trigonal Nb₂CN [P3m1], neutral H interstitial defect, 36-atom cell, from the pure elements by r2SCAN+rVV10 (remark: doubtful: it includes the strain energy of another functional's geometry) => formation energy -0.57 eV
monoclinic ZrTi₂SnTe₈ [P2/m], neutral vacancy on the Te sublattice (next to 2 Ti and 1 Zr), 24-atom cell, from the pure elements by r2SCAN+rVV10 (remark: doubtful: it includes the strain energy of another functional's geometry) => formation energy 1.69 eV
trigonal SnSi₄C₅ [P3m1], neutral Li interstitial defect, 30-atom cell, from the pure elements by LAK (remark: doubtful: it includes the strain energy of another functional's geometry) => formation energy 2.38 eV
monoclinic BaSrTi₂O₆ (BST 50/50) [Cm], neutral vacancy on the O sublattice (site 2 of 4), 30-atom cell, from the pure elements by PBE (remark: doubtful: it includes the strain energy of another functional's geometry) => formation energy 5.22 eV
defect chalcopyrite manganese gallium sulfide, neutral vacancy on the Ga sublattice (site 2 of 2), 35-atom cell, from the pure elements by PBEsol => formation energy 3.67 eV
hexagonal TaPbS₂ [P6₃/mmc], neutral vacancy on the S sublattice, 32-atom cell, from the pure elements by PBEsol (remark: doubtful) => formation energy 3.27 eV
SbInSeTe₂, neutral Te antisite on the Se site in a sheet, 35-atom cell, from the pure elements by PBEsol => formation energy 0.41 eV
rhombohedral BiMn₂SbO₆ [R3], neutral Cu interstitial defect, 30-atom cell, from the pure elements by PBEsol => formation energy 2.16 eV
rhombohedral AgSnSe₂ (silver tin diselenide) [R3̄m], neutral vacancy on the Sn sublattice, 28-atom cell, from the pure elements by PBE => formation energy 1.48 eV
Ba2BiTaO6 [I4/m], neutral Ba vacancy, 30-atom cell, from the pure elements by SevenNet-0 (machine-learned potential) => formation energy 6.17 eV
rhombohedral CoNiSi₄ [R3̄m], neutral vacancy on the Ni sublattice, 24-atom cell, from the pure elements by PBEsol => formation energy 2.84 eV
calcite-type cadmium(II) carbonate, neutral vacancy on the O sublattice, 30-atom cell, from the pure elements by MACE-MPA-0+D3(BJ) (machine-learned potential) => formation energy 4.91 eV